LiTa2N3 (space group C2/m, no. 12) by r2SCAN => bulk modulus 258 GPa
KGaPo2 (space group I4/mcm, no. 140) by r2SCAN => formation energy -0.66 eV/atom
Zr3GeO8 (space group I-42m, no. 121) by r2SCAN, of the electrons alone, at long wavelengths => birefringence 0.086, refractive index 2.187
Gd15CuO24 (space group R-3) by HSE06 => theoretical band gap 2.35 eV